{"compound": "antipolar orthorhombic (Pbca) ZrO2 with Ti on 6.25% of the cation sites", "system": "clamped to the polar phase's (001) plane at -1% biaxial strain, in its own lowest orientation, one quasi-random Zr30Ti2O64 cell", "method": "DFT-r2SCAN", "remark": "not checked against measurements", "energy relative to the polar Pca21 film [meV per formula unit]": -11.5}
{"compound": "Y2CdGe2", "space_group": "P4/mbm", "system": "r2SCAN structure", "method": "r²SCAN with spin–orbit coupling + Boltzmann transport with a constant mean free path", "remark": "the same calculation in r2SCAN missed its lab check; a component's sign depends on the scattering that is assumed", "ordinary weak-field Hall coefficient at 295 K (negative if electron-like) (field along a) [×10⁻¹⁰ m³/C]": -3.08, "ordinary weak-field Hall coefficient at 295 K (negative if electron-like) (field along c) [×10⁻¹⁰ m³/C]": 22.2, "ordinary weak-field Hall coefficient at 295 K (negative if electron-like) (averaged over directions) [×10⁻¹⁰ m³/C]": 5.34}
{"compound": "Σ43 (335)[1-10] symmetric tilt grain boundary in fcc Au", "method": "DFT-r2SCAN", "remark": "this method missed its lab check; a lower structure may exist", "grain boundary energy [J/m²]": 0.295, "excess volume per area [Å]": 0.25}
{"compound": "*CHCHCHCCHO → *CCHCHCCHO + *H over Ir(111)", "method": "rev-vdW-DF2", "remark": "not checked against measurements", "reaction energy (each species adsorbed separately) [eV]": -0.01}
{"compound": "α-quartz SiO2", "space_group": "P3221", "system": "Zr on Si's site next to a vacancy of Si, charge -1, spin 1/2, about C1 symmetry, nucleus: O with 2 Si at 1.61 to 1.62 Å, 2.72 Å from the atom with the most spin", "method": "r²SCAN on HSE06 geometries", "remark": "in a test radical the isotropic part was over 25% off the all-electron value", "isotropic ¹⁷O hyperfine coupling a [MHz]": -6.17, "axial ¹⁷O hyperfine coupling b (A∥ = a + 2b) [MHz]": -2.34}
{"compound": "gaseous NF2Br", "system": "name: bromodifluoroamine", "method": "binary-encounter-Bethe (BEB) theory on Hartree-Fock orbitals with an ωB97M-V threshold", "remark": "not checked against measurements", "total electron-impact ionization cross section at 100 eV [Å²]": 6.84, "total electron-impact ionization cross section at 200 eV [Å²]": 5.87, "total electron-impact ionization cross section at 500 eV [Å²]": 3.68, "total electron-impact ionization cross section at 1000 eV [Å²]": 2.30}
{"compound": "silicon-I", "system": "selenium–hydrogen defect pair (Se_Si–H_i), charge +1, C3v symmetry", "method": "DFT-r2SCAN", "bond length H-Si (at the defect, 64-site cell, one k-point) [Å]": 1.520, "net spin moment [μB]": 0}
{"compound": "InGaZnO4 (amorphous)", "system": "In atom (bonded to 6 O; 3.21 Å from the defect) at interstitial H (charge -1; as a hydroxyl; nearest metals Ga at 2.2 Å, Zn at 2.4 Å, Ga at 2.4 Å, In at 2.9 Å and Ga at 3.0 Å)", "method": "HSE06 on r²SCAN geometries", "remark": "such values missed their lab check, which had only other elements; a learned potential made the glass; metals trap two of the electrons, and in HSE06 such forms are almost never as stable as charge +1; includes a lasting rearrangement of the glass", "quadrupole coupling C_Q of ¹¹⁵In [MHz]": 180}
{"compound": "fluorine atom adsorbed on the Si termination of TaSi2(10-12)", "system": "1.0 F atoms/nm², most stable site", "method": "r²SCAN+rVV10 on rescaled rev-vdW-DF2 geometries", "remark": "the same calculation in rev-vdW-DF2 missed its lab check on pure metals", "adsorption energy (F taken from gaseous HF minus ½ H2, negative if exothermic) [eV]": -1.31}
{"compound": "removal of the CH3C(O)CHC(CH2)O ligand from adsorbed Mo(CH3C(O)CHC(CH2)O) on Mo(111) to form Mo* + CH3C(O)CHC(CH2)O*", "method": "optB88-vdW//rev-vdW-DF2", "remark": "the same calculation in rev-vdW-DF2 missed its lab check; the barrier may be far too high, as the path may not begin at the reactant's lowest pose", "activation barrier from the adsorbed reactant [eV]": 0.35}
{"compound": "Sc-for-Mo substitution in a freestanding 2H-phase MoSe2 monolayer", "method": "DFT-HSE06", "remark": "such sites, shapes and spins missed their lab check", "net spin moment (charge -2) [μB]": 1, "distance from the Sc atom to its nearest neighbour, Se (charge -2) [Å]": 2.59, "Bader charge of the Sc atom (charge -2) [e]": 1.66}
{"compound": "Au_S in free-standing monolayer 1T-HfS2", "method": "DFT-HSE06", "remark": "depends on the cell's size; not checked against measurements", "formation energy when neutral (from fcc Au and α-S) [eV]": 3.08}
{"compound": "NO on an initially clean (100) surface of TiN", "system": "coverage 0.86 per nm², intact", "method": "rev-vdW-DF2", "remark": "the same calculation in r2SCAN+rVV10 missed its lab check", "adsorption energy (negative if bound) [eV]": -1.92}
{"compound": "gas-phase ion-pair formation e⁻ + RhCp(CO) → RhCp⁻ + CO⁺ + e⁻", "method": "ωB97M-V//ωB97X-D3(BJ)", "remark": "not checked against measurements; a ground state's spin is unsure", "thermochemical threshold energy at 0 K [eV]": 15.40}
{"compound": "substitutional I on the Ti site 4.5 Å below the Si-terminated C49-TiSi2(021) surface", "system": "axes a < c < b, I relaxes off the site", "method": "BEEF-vdW on rescaled rev-vdW-DF2 geometries", "remark": "the same calculation in rev-vdW-DF2 missed its lab check on pure metals; the real surface would probably be partly covered by its own adatoms; a host atom moved far off its site; metastable, as a structure with a displaced host atom lies over 1 eV lower", "substitution energy (I taken from gaseous HI minus ½ H2, Ti returned to solid Ti) [eV]": 6.76}
{"compound": "bare Ru(0001)", "system": "tetrakis(tert-butoxo)hafnium adsorbed on a full inhibitor layer of (dimethylamino)trimethylsilane (bound by SiMe3(NMe2) → SiC5H14N* + ½ H2; 1.9 per nm²), less one molecule per cell,, 1.57 nm² cell", "method": "optB88-vdW//r²SCAN+rVV10", "remark": "not checked against measurements; the inhibitors move aside, over an unknown barrier", "molecular adsorption energy (negative if bound) [eV]": -1.50}
{"compound": "Cr single atom on free-standing 1H-phase MoS2 monolayer with one Re dopant occupying one Mo site", "method": "RPBE on r²SCAN+rVV10 geometries", "remark": "not checked against measurements; the top is a crossing of two electronic states; assumes that the spin changes freely", "barrier to pass through the sheet from where it lands [eV]": 1.56}
{"compound": "a Ga vacancy near the interface of amorphous SiO2 on amorphous InGaZnO4 (model 2)", "system": "2.4 Å into the amorphous InGaZnO4 from interface 1", "method": "HISS", "remark": "one site in one model; shallow levels aren't counted; the defect moves or rebonds away from this site; includes a wider rearrangement of the stack", "stable charge with the Fermi level at the VBM of amorphous InGaZnO4 [e]": 1, "stable charge with the Fermi level at the CBM of amorphous InGaZnO4 [e]": -3}
{"compound": "H diffusion along the Σ3 (111)[1-10] symmetric tilt grain boundary in fcc Rh", "method": "RPBE", "remark": "the same calculation in r2SCAN missed its lab check", "segregation energy from its most stable site in bulk Rh (negative if bound) [eV]": 0.01}
{"compound": "ordered In0.125Al0.875N", "space_group": "Cm", "system": "iridium on the aluminum site, an ordered alloy, on the 4b site with 4 N neighbours at a mean 1.90 Å", "method": "r²SCAN with HSE06 band edges", "highest stable charge [e]": 2, "lowest stable charge [e]": -2}
{"compound": "Sr2Pt2Cd", "space_group": "Immm", "system": "r2SCAN structure, axes a < b < c", "method": "r²SCAN + Boltzmann transport with a constant relaxation time", "remark": "this method missed its lab check on Hall coefficients for a constant mean free path; a component's sign depends on the scattering that is assumed", "ordinary weak-field Hall coefficient at 295 K (negative if electron-like) (field along a) [×10⁻¹⁰ m³/C]": 0.207, "ordinary weak-field Hall coefficient at 295 K (negative if electron-like) (field along b) [×10⁻¹⁰ m³/C]": -1.34, "ordinary weak-field Hall coefficient at 295 K (negative if electron-like) (field along c) [×10⁻¹⁰ m³/C]": 0.452, "ordinary weak-field Hall coefficient at 295 K (negative if electron-like) (averaged over directions) [×10⁻¹⁰ m³/C]": -0.226}
{"compound": "t-hafnium oxide", "system": "boron on the hafnium site", "method": "DD-RSH-CAM", "remark": "this charge state isn't settled", "distance from the B atom to its nearest neighbour, O (charge +3) [Å]": 1.35, "displacement of the B atom from the lattice site (charge +3) [Å]": 1.28, "distance from the B atom to its nearest neighbour, O (charge +2) [Å]": 1.39, "displacement of the B atom from the lattice site (charge +2) [Å]": 1.24, "distance from the B atom to its nearest neighbour, O (charge -1) [Å]": 1.35, "displacement of the B atom from the lattice site (charge -1) [Å]": 1.35}
{"compound": "solution-phase reaction Cl2 + Ga(OH)2(AsH2)(H2O) → AsH2Cl + GaCl(OH)2(H2O) (solvent: water)", "system": "undissociated molecules at 1 mol/L in pure water, no explicit solvent", "method": "PBE0-D3(BJ)/SMD//B3LYP-D4", "remark": "checked against only a few measurements", "Gibbs energy of reaction at 25 °C [kJ/mol]": -272.1}
{"compound": "isolated neutral Be–C atom pair", "system": "lowest electronic state found, spin-unrestricted", "method": "scalar-relativistic LDA", "remark": "unlike r2SCAN's", "net number of unpaired spins (1.4 Å apart)": 2}
{"compound": "borophosphosilicate glass with three B and two P to 14 Si (modelled as Si28B6P4O75)", "system": "one H2 molecule, at one cell's bottleneck, in a ring of 7 Si, 1 B, 3 P and 11 O atoms, centred 2.42 Å from the nearest atom of the undisturbed glass, closest contact H to O 2.25 Å", "method": "r²SCAN+rVV10", "remark": "the glass is a bond-switching model", "length of the hop over the barrier [Å]": 4.0, "largest net move of an atom of the glass in the hop over the barrier [Å]": 0.3, "barrier of that single hop from its shallower side (at coarser settings) [eV]": 0.14, "barrier of that single hop from its deeper side (at coarser settings) [eV]": 0.24}
{"compound": "amorphous Si2N2O with 1.7 NH2, 3.4 OH and 3.4 NH per nm²", "system": "reaction O-H* + MoOCl4 → O-MoOCl3* + HCl, 1.18 nm² cell, gas at 10 Pa", "method": "transition-state theory on HSE06-D3(BJ)//r²SCAN+rVV10", "remark": "not checked against measurements; its edge-sharing tetrahedra may be unusually reactive; one patch of a glass that a learned potential made; the adsorbed by-product has given its proton to another atom; the slab has a lower form", "Arrhenius activation energy of desorption of the gaseous product (250 °C) [eV]": 0.54, "log10 of the rate constant of desorption of the gaseous product in s⁻¹ (250 °C)": 11.5}
{"compound": "zinc-blende Si0.5Ge0.5", "space_group": "F-43m", "system": "germanium–silicon divacancy (V_Ge–V_Si), an ordered alloy, charge +1, spin 1/2, about Cs symmetry, nucleus: Si with 4 Ge at 2.39 to 2.43 Å, 3.92 Å from the atom with the most spin, mean of 2 alike", "method": "DFT-HSE06", "remark": "the isotropic part lacks core polarization", "isotropic ²⁹Si hyperfine coupling a [MHz]": -10.9, "axial ²⁹Si hyperfine coupling b (A∥ = a + 2b) [MHz]": -0.81}
{"compound": "Sn substituting for one Co atom at a depth of 0.1 Å in Co/Si-terminated CoSi(100)", "system": "Sn relaxes off the site", "method": "RPBE on rescaled rev-vdW-DF2 geometries", "remark": "the same calculation in rev-vdW-DF2 missed its lab check on pure metals; metastable, as the impurity lies lower away from the site", "segregation energy (from the like site 4.3 Å deep, negative if this site is favored) [eV]": -4.34}
{"compound": "(10-10) face of β-Si3N4, initially adsorbate-free, following HF uptake of 4.5 molecules/nm²", "system": "1.32 nm² cell", "method": "r²SCAN+rVV10", "remark": "a rebuilt layer, which a real surface needn't reach; from a provisional projection", "mean H-N ICOHP (added H bonded to 1 N) [eV]": -8.68, "mean H-N bond order ICOBI (added H bonded to 1 N)": 0.86}
{"compound": "bixbyite In2O3", "space_group": "Ia-3", "system": "Na on In's site, charge -1, spin 1/2, on the In site with 6 O at a mean 2.18 Å, about C1 symmetry, nucleus: In with 6 O at 2.15 to 2.22 Å, 4.54 Å from the atom with the most spin", "method": "PBEsol on HSE06 geometries", "remark": "this charge is never the stable one; the isotropic part lacks core polarization", "isotropic ¹¹⁵In hyperfine coupling a [MHz]": -39.3, "axial ¹¹⁵In hyperfine coupling b (A∥ = a + 2b) [MHz]": 1.78}
{"compound": "a polycrystalline θ-CuAl2 interconnect line with a 1 nm nonconducting liner", "system": "trench twice as deep as wide, 295 K, diffuse walls, grains as long as the conductor is wide", "method": "r²SCAN + a Boltzmann-Landauer line model", "remark": "not checked against measurements; some of the line model's inputs missed their lab checks; the grain boundaries' resistance may not be converged", "resistance per length (8 nm wide trench) [Ω/μm]": 3280, "resistance per length (10 nm wide trench) [Ω/μm]": 1550, "resistance per length (15 nm wide trench) [Ω/μm]": 442, "resistance per length (20 nm wide trench) [Ω/μm]": 193, "resistance per length (50 nm wide trench) [Ω/μm]": 17.7, "resistance per length (12 nm wide trench) [Ω/μm]": 871}
{"compound": "aqueous [CuF2(OH)(H2O)]⁻", "system": "square planar, doublet", "method": "ωB97M-V/SMD//B3LYP-D4 with no outer waters", "HOMO energy [eV]": -9.686, "LUMO energy (may be a diffuse state) [eV]": 0.373, "continuum solvation energy [kJ/mol]": -330.2, "dipole moment (about the center of mass) [D]": 7.88}